Within LAK on r2SCAN geometries, an O atom (bonded to 1 In, 1 Ga and 1 Zn; 2.46 Å from the defect) at an O vacancy (charge +2; the missing O was bonded to 1 In, 1 Ga and 1 Zn; nearest metals Zn at 1.7 Å, In at 2.1 Å, Ga at 2.9 Å, Zn at 3.2 Å and Zn at 3.5 Å) in InGaZnO4 (amorphous, quench rate = 270 K/ps) (remark: such values missed their lab check; a learned potential made the glass; includes a lasting rearrangement of the glass) is found to have a ¹⁷O C_Q of 5.13 MHz.